Calculated properties

Nb8Au in I4/mmm, (101) surface, 9.5 Å film by r²SCAN -> average nearest-neighbor distance ⟨d<sub>NN</sub>⟩ 2.721 Å, separation of the film's two opposite outermost atomic planes 8.047 Å, smallest interatomic separation 2.620 Å
hexagonal Cd<sub>3</sub>SSe<sub>2</sub> (10-10) in P6<sub>3</sub>mc, #186, 7.3 Å thick film by HSE -> average nearest-neighbor distance ⟨d<sub>NN</sub>⟩ 2.540 Å, separation of the film's two opposite outermost atomic planes 5.538 Å, smallest interatomic separation 2.424 Å
TiW2 in I4/mmm, (001) surface, 19.0 Å film by r²SCAN -> average nearest-neighbor distance ⟨d<sub>NN</sub>⟩ 2.668 Å, separation of the film's two opposite outermost atomic planes 16.92 Å, smallest interatomic separation 2.606 Å
tetragonal Mg<sub>2</sub>CuAl (110) in P4mm, #99, 4.2 Å thick film by r²SCAN -> average nearest-neighbor distance ⟨d<sub>NN</sub>⟩ 2.609 Å, separation of the film's two opposite outermost atomic planes 2.677 Å, smallest interatomic separation 2.434 Å